First-principles data

DFT-r2SCAN gives Heusler FeCo₂Ge ((001) plane strained biaxially by +2%) an electronic DOS in a window of about ±0.2 eV centered on the Fermi energy of 0.156 states/eV per atom, a mean Fermi speed of 9.739 10⁵ m/s, a degree of spin polarisation around EF of 96.21 %, a max. atomic spin moment ms of 3.108 μB, an energy relative to the unstrained structure of 7.839 meV/atom and a mean biaxial stress (tension positive) of 5.399 GPa.
DFT-HSE06 predicts that Mo2Al3 (I4/mmm) (+2.4% biaxial strain in the (001) plane) has an electronic DOS in a window of about ±0.2 eV centered on the Fermi energy of 0.290 states/eV per atom, an energy relative to the unstrained structure of 16.35 meV/atom and a mean biaxial stress (tension positive) of 6.888 GPa.
DFT-r2SCAN predicts that Pd4Cu3Pb (I4/mmm) has an electronic DOS in a window of about ±0.2 eV centered on the Fermi energy of 0.313 states/eV per atom.
DFT-r2SCAN predicts that Ti₄AlC₂Se (#187) (same cell size and shape as Hf₄AlC₂Se) has an electronic DOS in a window of about ±0.2 eV centered on the Fermi energy of 0.322 states/eV per atom.
DFT (LDA) gives Mn₃FeAl₄ (#123) an electronic DOS in a window of about ±0.2 eV centered on the Fermi energy of 0.817 states/eV per atom, a degree of spin polarisation around EF of -61.38 %, a max. atomic spin moment ms of 1.808 μB, a magneto-crystalline anisotropy energy per atom (positive values indicate an easy axis) of 0.112 meV/atom, a magnetocrystalline anisotropy energy per unit volume (positive values favor an easy axis) of 1.514 MJ/m³ and a M_orb for the most magnetic atomic species of 0.065 μB.
DFT (LDA) gives Sc₄AgNi₂Li (#166) an electronic DOS in a window of about ±0.2 eV centered on the Fermi energy of 0.741 states/eV per atom.
mBEEF gives HfAuB4 (P6/mmm) an electronic DOS in a window of about ±0.2 eV centered on the Fermi energy of 0.306 states/eV per atom.
LAK predicts that tricobalt nitride (#182) (non-spin-polarized) has an electronic DOS in a window of about ±0.2 eV centered on the Fermi energy of 1.633 states/eV per atom.
DFT-r2SCAN predicts that Ti3Sn (Cmcm) (-4.5% biaxial strain in the (001) plane) has an electronic DOS in a window of about ±0.2 eV centered on the Fermi energy of 0.827 states/eV per atom, an energy relative to the unstrained structure of 64.33 meV/atom and a mean biaxial stress (tension positive) of -14.04 GPa.
DFT-HSE06 gives BeSn₂HgSe₄ (#10) an electronic DOS in a window of about ±0.2 eV centered on the Fermi energy of 0.136 states/eV per atom.
DFT (LDA) predicts that hexagonal Mn₃Ge has an electronic DOS in a window of about ±0.2 eV centered on the Fermi energy of 1.567 states/eV per atom, a degree of spin polarisation around EF of -22.23 % and a max. atomic spin moment ms of 2.060 μB. In the lab, Mn3Ge (P63/mmc) shows an ordered moment of 2.4 μB (D0_19, for Mn, 77 K, composition Mn3.4Ge).
DFT-PBEsol gives beta′-CuZn ((111) plane strained biaxially by +0.75%) an electronic DOS in a window of about ±0.2 eV centered on the Fermi energy of 0.245 states/eV per atom, a mean Fermi speed of 12.93 10⁵ m/s, an energy relative to the unstrained structure of 0.926 meV/atom and a mean biaxial stress (tension positive) of 1.942 GPa.
r2SCAN+SOC predicts that LaPdPtGe₂ (#119) (same cell size and shape as CaPdPtGe₂) has an electronic DOS in a window of about ±0.2 eV centered on the Fermi energy of 0.579 states/eV per atom.
AM05 predicts that CoPd₂PtTe₆ (#148) (pressure: 2 GPa) (remark: doubtful) has an electronic DOS in a window of about ±0.2 eV centered on the Fermi energy of 0.468 states/eV per atom.
TASK gives SnGeCSi5 (P222) (-3% uniaxial strain along [001]) an electronic DOS in a window of about ±0.2 eV centered on the Fermi energy of 0.063 states/eV per atom.
optB88-vdW predicts that Ag₉Cu (#12) (uniaxial strain ∥ [001]: +2%, transverse dimensions constant) has an electronic DOS in a window of about ±0.2 eV centered on the Fermi energy of 0.242 states/eV per atom.
r2SCAN+rVV10 gives MnIrO4 (P2/m) (-1% biaxial strain in the (100) plane) (remark: doubtful) an electronic DOS in a window of about ±0.2 eV centered on the Fermi energy of 0.347 states/eV per atom, a degree of spin polarisation around EF of 77.40 %, a max. atomic spin moment ms of 2.796 μB, an energy relative to the unstrained structure of 2.552 meV/atom and a mean biaxial stress (tension positive) of -3.647 GPa.
MS-B86bl predicts that TiMo4In (F-43m) (on the lattice of TiFe4In) has an electronic DOS in a window of about ±0.2 eV centered on the Fermi energy of 0.677 states/eV per atom.
optB86b-vdW gives Sc₂PdCu (#225) an electronic DOS in a window of about ±0.2 eV centered on the Fermi energy of 0.746 states/eV per atom, a mean Fermi speed of 4.776 10⁵ m/s, a Hill shear modulus of 39.34 GPa, a Hill-averaged Young's modulus of 105.2 GPa, a C11 of 146.7 GPa and a C12 of 87.30 GPa.
DFT-PBEsol predicts that PtCuGaAl (#216) has an electronic DOS in a window of about ±0.2 eV centered on the Fermi energy of 0.241 states/eV per atom, a mean Fermi speed of 10.71 10⁵ m/s, a C11 of 155.3 GPa, a C12 of 166.8 GPa and a C44 of 64.42 GPa.
DFT (LDA) gives NbPt₂Al₃ (#123) an electronic DOS in a window of about ±0.2 eV centered on the Fermi energy of 0.426 states/eV per atom.
DFT-r2SCAN predicts that AlB2-type uranium disilicide ((101̄0) plane strained biaxially by +2%) has an electronic DOS in a window of about ±0.2 eV centered on the Fermi energy of 0.825 states/eV per atom, a mean Fermi speed of 3.260 10⁵ m/s, a degree of spin polarisation around EF of 31.24 %, a max. atomic spin moment ms of 2.189 μB, an energy relative to the unstrained structure of -12.47 meV/atom and a mean biaxial stress (tension positive) of 2.121 GPa.
DFT-HSE06 gives Au₄Ga₃Bi₃ (#156) (+1% (0001) biaxial strain, out-of-plane dimension fixed) an electronic DOS in a window of about ±0.2 eV centered on the Fermi energy of 0.346 states/eV per atom, an energy relative to the unstrained structure of 2.373 meV/atom and a mean biaxial stress (tension positive) of 1.565 GPa.
revTPSS predicts that MgAu₂Al (#225) has an electronic DOS in a window of about ±0.2 eV centered on the Fermi energy of 0.256 states/eV per atom and a mean Fermi speed of 13.38 10⁵ m/s.
vdW-DF-cx predicts that Mn₂NiMg₃ (#123) has an electronic DOS in a window of about ±0.2 eV centered on the Fermi energy of 0.749 states/eV per atom, a degree of spin polarisation around EF of -57.40 % and a max. atomic spin moment ms of 3.210 μB.
DFT-r2SCAN predicts that tetragonal yttrium dicarbide (-1% uniaxial deformation along [110]) has an electronic DOS in a window of about ±0.2 eV centered on the Fermi energy of 0.242 states/eV per atom, a mean Fermi speed of 9.629 10⁵ m/s, an energy relative to the unstrained structure of 0.881 meV/atom and a σ (uniaxial, tension positive) of -2.135 GPa.
DFT-r2SCAN gives Nb6FeRh (Pm-3) an electronic DOS in a window of about ±0.2 eV centered on the Fermi energy of 0.650 states/eV per atom, a Hill shear modulus of 87.10 GPa, a Hill-averaged Young's modulus of 229.8 GPa, a C11 of 402.1 GPa, a C12 of 116.2 GPa and a C44 of 61.79 GPa.
DFT-PBEsol gives MnRh5Cu2 (I4/mmm) an electronic DOS in a window of about ±0.2 eV centered on the Fermi energy of 0.969 states/eV per atom, a degree of spin polarisation around EF of 24.59 % and a max. atomic spin moment ms of 2.377 μB.
DFT-r2SCAN gives MgRhZn₂O₆ (#146) (pressure: 5 GPa) an electronic DOS in a window of about ±0.2 eV centered on the Fermi energy of 0.696 states/eV per atom.
DFT-r2SCAN predicts that Zr₂VSi₂ (#127) has an electronic DOS in a window of about ±0.2 eV centered on the Fermi energy of 0.515 states/eV per atom.
DFT-PBEsol gives Au₂In₃Sn₂ (#107) an electronic DOS in a window of about ±0.2 eV centered on the Fermi energy of 0.443 states/eV per atom.
vdW-DF2 gives PtPd3Ni2Si3 (Amm2) (+0.75% biaxial strain in the (001) plane) an electronic DOS in a window of about ±0.2 eV centered on the Fermi energy of 0.246 states/eV per atom.